Computed values

crystal & space group & theory & hull distance [meV per atom] & mass density [g/cm³] \\
\hline
YCrP$_{2}$O$_{8}$ & P$\bar{3}$m1, No. 164 & r2SCAN+U & 101 & 3.86 \\